Computed values

We ran r2SCAN on a neutral N vacancy (site 3 of 3) in Nb4VC2N3 in P3m1 (40-atom cell) and found that its near-Fermi-level density of states (DOS, window half-width ≈ 0.4 eV) is 0.451 states/eV per atom.
We ran PET-OMAD-S (machine-learned potential) on Bi2CaLi2Na2 in #166 and found that its arithmetic mean of the Voigt and Reuss shear moduli is 18.51 GPa, its aggregate Young's modulus Y (VRH) is 44.09 GPa, its elastic stiffness coefficient c11 is 54.45 GPa, its elastic stiffness coefficient c12 is 10.48 GPa, its elastic stiffness coefficient c13 is 11.50 GPa and its elastic stiffness coefficient c33 is 40.04 GPa.
When MgRuAs in P4/nmm is calculated with TM, the near-Fermi-level density of states (DOS, window half-width ≈ 0.4 eV) is 0.481 states/eV per atom.
We ran MACE-MPA-0 (machine-learned potential) on Sc incorporated on the Ru sublattice (ScRu) in B3Ru2 in #194 (1/16 substitution) and found that its substitutional energy is 0.19 eV.
We ran LDA on B5N4P in #119 and found that its calculated max. energy gap near EF is 0.502 eV and its calculated HOMO-LUMO gap is 0.502 eV.
We ran MACE-MPA-0 (machine-learned potential) on Ba2CuNi in #160 and found that its elastic stiffness coefficient c44 is 2.33 GPa, its Poisson's ratio (Voigt–Reuss–Hill average) is 0.280, its speed of sound (longitudinal, polycrystalline) is 2.038 km s⁻¹, its aggregate shear-wave velocity VS is 1.126 km s⁻¹ and its Debye temperature (elastic) is 112.9 K.
We ran HISS on the (010) surface plane of KRbSe5 in #8 (d_slab = 21.0 Å) (remark: doubtful: it includes the strain energy of another functional's geometry) and found that its surface energy per unit area is 0.16 J m-2.
We ran PBEsol on the (100) surface plane of Al4CoIrNi2 in #107 (d_slab = 10.0 Å) and found that its E_vac − EF is 4.93 eV.
We ran r2SCAN+D3(BJ) on the (11-20) surface plane of HInKSb in #160 (d_slab = 9.1 Å) and found that its EA is 2.74 eV.
We ran r2SCAN-L on a neutral Ir-on-Ru antisite in VRuIr6 in P4/mmm (32-atom cell, from the pure elements) (remark: doubtful: it includes the strain energy of another functional's geometry) and found that its ΔEf is 0.17 eV.
When a neutral missing O atom (VO) (site 3 of 8) in ordered Mg0.375Zn0.625O in #160 (48-atom supercell) is calculated with r2SCAN0 (remark: doubtful), the calculated max. energy gap near EF is 1.663 eV.
We ran PBEsol on the (100) surface of AgHg2BSe4 in I-4 (11.5 Å film) and found that its surface energy per unit area is 0.44 J m-2.